Computed values

GeSe(001) (Pnma)/SiGe(110) (F$\bar{4}$3m) by r2SCAN+rVV10 -> work of separation 1.18 J/m², shortest distance across 2.34 Å, interface dipole -0.583 eV
PbZrO$_3$(100) (Pbam)/LaScO$_3$(001) (Pnma) by r2SCAN+rVV10 -> work of separation 0.974 J/m², shortest distance across 2.13 Å, interface dipole 0.923 eV
ThCl$_4$(101) (I4$_1$/amd)/CaIn$_2$P$_2$(0001) (P6$_3$/mmc) by r2SCAN+rVV10 -> work of separation 0.511 J/m², shortest distance across 2.65 Å, interface dipole 0.0317 eV
HoTe(100) (Fm$\bar{3}$m)/BaZrO$_3$(100) (Pm$\bar{3}$m), lattice match 2 by r2SCAN+rVV10 (remark: this method failed a lab check: work of separation) -> work of separation 0.577 J/m²
Im-3m Cs(110) on P63/mmc Mg(0001) by r2SCAN+rVV10 -> work of separation 0.523 J/m², shortest distance across 3.68 Å, contact potential -1.72 eV
P42/mcm AgTaF6(001) on Pnma LaBO3(101) by r2SCAN+rVV10 -> work of separation 0.808 J/m², shortest distance across 2.28 Å, interface dipole 0.453 eV
R-3m KBiS2(10-14) on P4mm BaTiO3(210) by r2SCAN+rVV10 -> work of separation 1.04 J/m², shortest distance across 2.47 Å, interface dipole -0.00652 eV
Pnma SnS(100) on Fm-3m CsH(100), fit 3 by r2SCAN+rVV10 -> work of separation 0.296 J/m², shortest distance across 1.91 Å, interface dipole 1.09 eV